## Al2S3 in No. 9
GW (G0W0@r2SCAN) results
calculated VBM–CBM gap: 4.8 eV
lab value: Al2S3 (P61): band gap 4.1 eV

## Ta49As6Se17 in No. 25
r2SCAN+rVV10 results
cell volume per atom: 18 Å³/atom

## Lu2VN2S2 in I41/acd, double counting: fixed, kelvin: 600
r2SCAN+DMFT at 600 K with a fixed double counting, paramagnetic results
gap in the paramagnetic DMFT spectral function: 0.0 eV

## PdSbS in No. 29
r2SCAN+rVV10 results
cell volume per atom: 20 Å³/atom

## PdPtS4 in P21/c, interstitial H
the study of a defect (r2SCAN+rVV10, against HSE06's band edges) results
defect formation energy E_f (EF at midgap, most favorable chemical potentials): 1.35 eV

## Sc4AsTe4 in No. 87
r2SCAN results
modulus of elasticity in shear: 35 GPa
Young modulus: 86 GPa

## Hf12C8Sb8Te in No. 166
r2SCAN results
net magnetic moment μ: 0.0 μB/atom

## Ag2Al3C in No. 164, (0001) slab
r2SCAN results
γ_surf: 0.9 J/m²

## WSi2P4 in P63/mmc
r2SCAN results
E_f: -0.3 eV per atom

## CuFe7Zr8F48 in No. 12
r2SCAN+U results
remark: the magnetic order is undecided
net magnetic moment μ: 0.0 μB/atom

## CoPt2O in No. 12
r2SCAN results
modulus of elasticity in shear: 61 GPa
Young modulus: 166 GPa

## BOI in No. 62
rev-vdW-DF2 results
calculated direct band gap: 2.66 eV

## hexagonal ZrO in No. 189
r2SCAN results
area-averaged γ of the equilibrium crystal shape (ECS): 1.71 J/m²
relative area of the most exposed facet family in the Wulff construction: 58 %
flatness of the crystal's equilibrium form: 1.13
elongation of the Wulff shape: 1
sphericity of the equilibrium crystal shape: 0.93
ΔEf (5 nm particle): -2.737 eV per atom

## K3SrCaY3Mn4O16 in No. 4
r2SCAN results
E_f: -2.7 eV per atom

## BaAcAgTe3 in No. 62
r2SCAN+rVV10 results
B0: 34 GPa

## Zr3B2N2 in No. 194
r2SCAN results
mass density: 6.78 g/cm³
decomposition energy ΔEd (compound minus competing phases): 15 meV per atom
atomization energy per atom: 7.13 eV per atom
DOS at the Fermi level: 0.16 per eV per atom